{"compound": "GeSb2Se4", "system": "sheet", "method": "PBE", "remark": "doubtful: the gap is so narrow that the bands may be crossed or inverted", "calculated band gap [eV]": 0.0}
{"compound": "NbWSe4", "space_group": "P-6m2", "system": "-3% uniaxial strain along [1-100]", "method": "r²SCAN+rVV10", "volume [Å³/atom]": 21}